Simulation summary

crystal & symmetry & system & functional & result \\
\hline
SrRu2Pb2 & I4/mmm, No. 139 & - & r²SCAN & density of states within about 0.2 eV of the Fermi energy 0.558 states/eV per atom \\
SbTeSe3 & P21/m & at 4.5 GPa & HSE06 & theoretical energy gap 0.00 eV \\